{"compound": "unsupported (10-10) nanosheet of 8 cation layers taken from the wurtzite polymorph of GaN (P6_3mc)", "system": "bare", "method": "r2SCAN+rVV10", "remark": "not checked against measurements", "surface stress fxx (x along the 3.19 Å cell edge, tensile > 0) [N/m]": -2.01, "transverse surface stress (90° to the 3.19 Å cell axis, tensile > 0) [N/m]": -1.17, "unsigned shear surface stress along the cell's 3.19 Å side [N/m]": 0.00}